Calculated properties

A Ti–Y defect pair (TiZr–YZr) in baddeleyite (zirconia) (charge 0, spin 1/2, about C1 symmetry, nucleus: O with 3 Zr at 2.18 to 2.22 Å and 1 O at 2.33 Å, with the most spin) was studied in HSE06 (remark: a lower, rearranged state exists), where its isotropic ¹⁷O hyperfine coupling a equals -52.2 MHz, its axial ¹⁷O hyperfine coupling b (A∥ = a + 2b) equals -112 MHz, its quadrupole coupling eQVzz/h of ¹⁷O equals -11.8 MHz, its field-gradient asymmetry η equals 0.09, its net spin on the atom (in its Voronoi cell) equals 0.717 electrons and its net s spin on the atom (in its PAW sphere) equals 0.012 electrons.